* ScPtAuCu [Pmmm, no. 47], +2.25% biaxial strain in the (001) plane: DFT-r2SCAN (remark: doubtful) unit-cell edge length a 3.985 Å, lattice constant c 4.016 Å
* ScAuAg [I4mm, no. 107]: DFT (LDA) density of states N(E) averaged over approximately E$_{F}$ ± 0.2 eV 0.361 states/eV per atom, average Fermi velocity 5.499 10⁵ m/s, G$_{VRH}$ 55.46 GPa, Young's modulus E in the Hill approximation 147.2 GPa, elastic tensor component C$_{11}$ 174.4 GPa, elastic tensor component C$_{12}$ 141.0 GPa
* V$_{2}$Co$_{4}$PtGeSi$_{4}$ [I4mm, no. 107]: MACE-MPA-0 (machine-learned potential) bulk elastic modulus 216 GPa
* Ca$_{2}$Ti$_{2}$S$_{3}$O$_{3}$ [Fmm2, no. 42]: DFT-PBEsol unit-cell edge length a 8.165 Å, unit-cell parameter b 9.850 Å, lattice constant c 7.746 Å, crystal density 3.413 g/cm3, average nearest-neighbor distance ⟨d$_{NN}$⟩ 2.113 Å